Calculated properties

- Sn$_3$PtS$_7$Te in R3m, No. 160, under uniaxial strain of +2% in the [0001] direction: LC-ωPBE calculated direct band gap 5.588 eV